First-principles data

NO adsorbed on the (0001) surface of ruthenium precovered with 1.3 dmpd per nm², 1.59 nm² cell, dmpd: 2,4-dimethylpentadienyl
functional: rev-vdW-DF2
shortest bond from adsorbate N to surface Ru: 2.03 Å
N-O bond length within the adsorbate: 1.24 Å